| compound | space group | case | functional | result |
|---|---|---|---|---|
| MoP (molybdenum phosphide) | No. 187 | substitutional Cr impurity at the Mo site (Cr_Mo) | r²SCAN | Bader charge on Cr 0.88 e; local magnetic moment on Cr 0.68 μ_B; relaxation volume -3.7 Å³; shortest chromium-phosphorus distance 2.40 Å |
| NiAl (nickel monoaluminide) | No. 221 | Cr diffusion by exchange with a vacancy, substitutional on the Al site, paired with V_Al | r²SCAN | Bader atomic charge of chromium in the transition-state configuration 0.82 e; Cr magnetic moment at the saddle point 3.46 μ_B; relaxation volume at the saddle point 1.2 Å³; shortest Cr-Ni interatomic distance at the saddle point 2.37 Å |